Task: estimate the r²SCAN+rVV10 result for a rearranged form of amorphous SiO2 with free OH, after adsorbing 1.4 HF per nm² (1.45 nm² cell) (remark: a rebuilt layer, which a real surface needn't reach; one patch of a glass that a learned potential made).
Answer: mean net atomic charge (Bader) of added F with 1 Si neighbors -0.86 e and mean F-Si bond distance for added F coordinated to 1 Si 1.568 Å

Q: What does r²SCAN+rVV10 give for a rearranged form of fluorinated rutile TiO2(110), with terminal F and bridging F, after replacing 2.6 O per nm² by 2 F each (1.15 nm² cell) (remark: a rebuilt layer, which a real surface needn't reach; sensitive to the slab's thickness)?
A: The mean Bader atomic charge qB of added F bonded to 2 neighboring Ti, one or more of them over 0.6 Å higher than the F is -0.72 e and the mean F–Ti bond distance for added F coordinated to 2 Ti and lying more than 0.6 Å below at least one of them is 2.011 Å.

Q: What does r²SCAN+rVV10 give for β-Si3N4(10-10) with 4.5 NH2 and 4.5 NH per nm², after adsorbing 0.8 HF per nm² (simulation cell with a 1.32 nm² cross-section parallel to the surface)?
A: The mean net atomic charge (Bader) of added H with 1 N neighbors is 0.35 e and the mean H-N bond distance for added H coordinated to 1 N is 1.014 Å.

Task: estimate the r²SCAN+rVV10 result for Ge(111), each top Ge atom capped by one H, after adsorption of 4.8 HCl nm⁻² (simulation cell with a 1.25 nm² cross-section parallel to the surface) (remark: a rebuilt layer, which a real surface needn't reach).
Answer: mean net atomic charge (Bader) of added H with 1 Ge neighbors -0.28 e and mean H-Ge bond distance for added H coordinated to 1 Ge 1.527 Å

Q: What does r²SCAN+rVV10 give for pristine (2×2) adatom–rest-atom Si(111) slab after HF adsorption at 7.8 per nm² (simulation cell with a 1.53 nm² cross-section parallel to the surface) (remark: a rebuilt layer, which a real surface needn't reach)?
A: The mean net atomic charge (Bader) of added H with 1 Si neighbors is -0.65 e and the mean H-Si bond distance for added H coordinated to 1 Si is 1.488 Å.

Task: estimate the r²SCAN+rVV10 result for initially bare Si0.5Ge0.5(100), with buckled dimers (p(2×2)), after adsorbing 13.1 H per nm² (1.23 nm² cell) (remark: a rebuilt layer, which a real surface needn't reach; one random arrangement of the alloy).
Answer: mean net atomic charge (Bader) of added H with 1 Si neighbors -0.68 e and mean H-Si bond distance for added H coordinated to 1 Si 1.487 Å

Q: What does r²SCAN+rVV10 give for 4H-SiC(11-20) + 0.9 HF/nm² (adsorbed on the bare surface) (simulation cell with a 1.07 nm² cross-section parallel to the surface)?
A: The mean net atomic charge (Bader) of added H with 1 C neighbors is 0.05 e and the mean H-C bond distance for added H coordinated to 1 C is 1.098 Å.

Task: estimate the r²SCAN+rVV10 result for TiO2-terminated tetragonal SrTiO3(001), initially clean, with 0.8 HCl nm⁻² adsorbed (simulation cell with a 1.21 nm² cross-section parallel to the surface).
Answer: mean net atomic charge (Bader) of added Cl with 1 Ti neighbors -0.61 e and mean Cl-Ti bond distance for added Cl coordinated to 1 Ti 2.253 Å

Q: What does r²SCAN+rVV10 give for initially clean Nb(110) after adsorption of 6.5 Br atoms per nm² (simulation cell with a 0.92 nm² cross-section parallel to the surface)?
A: The mean net atomic charge (Bader) of added Br with 3 Nb neighbors is -0.64 e and the mean Br-Nb bond distance for added Br coordinated to 3 Nb is 2.720 Å.

Task: estimate the r²SCAN+rVV10 result for initially clean Ag(100) after adsorption of 6.0 F atoms per nm² (simulation cell with a 1.33 nm² cross-section parallel to the surface).
Answer: mean net atomic charge (Bader) of added F with 4 Ag neighbors -0.71 e and mean F-Ag bond distance for added F coordinated to 4 Ag 2.372 Å

Q: What does r²SCAN+rVV10 give for the AlN (0001) face bearing H2O on one in four first-layer Al atoms and OH on all the others, once it has adsorbed 8.0 HCl/nm² (simulation cell with a 1.00 nm² cross-section parallel to the surface) (remark: a rebuilt layer, which a real surface needn't reach; the polar slab has an unscreened field; the starting surface has a lower form)?
A: The mean net atomic charge (Bader) of added Cl with 1 Al neighbors is -0.82 e and the mean Cl-Al bond distance for added Cl coordinated to 1 Al is 2.148 Å.

Q: What does r²SCAN+rVV10 give for initially clean Pd(111) after adsorption of 15.3 F atoms per nm² (simulation cell with a 0.79 nm² cross-section parallel to the surface) (remark: a rebuilt layer, which a real surface needn't reach; its electronic state is in doubt; r2SCAN+rVV10's magnetism here may be an artefact)?
A: The mean net atomic charge (Bader) of added F with 2 Pd neighbors is -0.58 e and the mean F-Pd bond distance for added F coordinated to 2 Pd is 2.015 Å.

Q: What does r²SCAN+rVV10 give for hydroxylated α-Al2O3(1-102), with 4.1 terminal OH and 4.1 bridging OH per nm², after adsorbing 1.6 HCl per nm² (1.22 nm² cell) (remark: the starting surface has a lower form)?
A: The mean net atomic charge (Bader) of added Cl with 1 Al neighbors is -0.81 e and the mean Cl-Al bond distance for added Cl coordinated to 1 Al is 2.292 Å.

Task: estimate the r²SCAN+rVV10 result for initially clean monoclinic WO3(001) with 1.8 O atoms per nm² replaced by S (simulation cell with a 1.08 nm² cross-section parallel to the surface).
Answer: mean net atomic charge (Bader) of added S with 1 W neighbors -0.50 e and mean S-W bond distance for added S coordinated to 1 W 2.119 Å